{"compound": "a-InGaZnO4 (low density, 5.53 g/cc)", "system": "O atom (bonded to 2 Ga and 1 Zn at 1.83 to 1.86 Å), quenched structure 8, no defects", "method": "LAK on r2SCAN geometries", "remark": "such values missed their lab check; a learned potential made the glass", "¹⁷O C_Q [MHz]": 4.48}